With r2SCAN, we obtain for ScPb2TaO6 [Pmm2] (+2% uniaxial strain along [001], other dimensions held) an electron effective mass m* of 0.36 m0.
Calculations on InGa₃Al₂N₆ [P3m1] ((0001) biaxial strain, ε∥ = -2.25%, ε⊥ = 0) with PBEsol yield an electron effective mass m* of 0.23 m0.
With PBE, we obtain for ZnSiS₃ [Cc] (remark: doubtful) an electron effective mass m* of 0.63 m0.
With PBE, we obtain for Bi₂FeAlO₆ [R3] (biaxially strained by +1.5% in the (0001) plane) (remark: doubtful) an electron effective mass m* of 7.09 m0.
Calculations on H₄MnO₂BrCl [Cm] (uniaxial strain ∥ [010]: +1%) with r2SCAN (remark: doubtful) yield an electron effective mass m* of 2.39 m0.
Calculations on Rb₂PdC₂ [P-3m1] (using the K₂PdC₂ cell parameters) with r2SCAN yield an electron effective mass m* of 0.46 m0.
Calculations on Ba₂SrTi₃O₉ [Pm] (biaxially strained by -1.2% in the (001) plane) with PBEsol yield an electron effective mass m* of 0.57 m0.
Calculations on ordered Ba₀.₅Ca₀.₅WO₄ [I-4] (at a pressure of 10 GPa) with SCAN yield an electron effective mass m* of 2.14 m0.